Calculated properties

SrTiGeO5 (space group Cc) | r2SCAN | net moment 0.00 μB per atom
LiPbBr3 (space group Pnma) | r2SCAN+rVV10 | volume 26.4 Å³ per atom
kotulskite (palladium monotelluride) | r2SCAN+rVV10 | density 9.07 g/cm³ | cohesive energy 3.84 eV/atom | states at Fermi level 0.522 per eV per atom [measured: density 9.18 g/cm³ (kotulskite, nickeline type), cohesive energy 626 kJ/mol, or 3.24 eV per atom (heats of formation)]
RbCrCl2 (space group P4/mmm) | r2SCAN+U | energy of formation -1.36 eV per atom
CaAl2O4 (monocalcium aluminate) (space group I-4) | r2SCAN | calculated band gap 5.23 eV
BaNi2V2O8 (barium nickel vanadate) (space group R-3) | r2SCAN+rVV10 | density 5.03 g/cm³ | cohesive energy 5.86 eV/atom
PdSn3 (space group Cmce) | r2SCAN | energy of formation -0.20 eV per atom
Ni2CrO5 (space group I41/amd) | r2SCAN | net moment 0.00 μB per atom
Sr3Ga2N4 (space group Pnna) | HSE06 | volume 16.1 Å³ per atom
MgHfS3 (space group Fddd) | r2SCAN | density 4.77 g/cm³ | cohesive energy 5.08 eV/atom
LiB (lithium monoboride) (space group P6/mmm) | r2SCAN+rVV10 | volume 11.3 Å³ per atom
Rb2MoCl4 (space group P4/mmm) | r2SCAN+U+rVV10 | net moment 0.00 μB per atom